Simulation summary

With r2SCAN meta-GGA, we obtain for TaNb₄Si₃ (space group I4/mcm) an unscreened Drude plasma frequency ħω_p of 2.86 eV, a minimum Drude plasma frequency over polarization directions of 2.70 eV, a lowest plasmon energy ħω_pl of 20.24 eV, a solar absorptance αs (opaque) of 42 %, a daylight transmittance of a 10 nm film of 20 % and a width of the energy range where the principal components of Re ε differ in sign of 0.00 eV.
Calculations on YPt₂ZnGa (space group I-4m2) with r2SCAN meta-GGA yield an unscreened Drude plasma frequency ħω_p of 5.66 eV, a minimum Drude plasma frequency over polarization directions of 5.07 eV, a lowest plasmon energy ħω_pl of 13.54 eV, a plasmonic quality factor −ε1/ε2 at 633 nm of 0.83, a solar absorptance αs (opaque) of 33 % and a daylight transmittance of a 10 nm film of 44 %.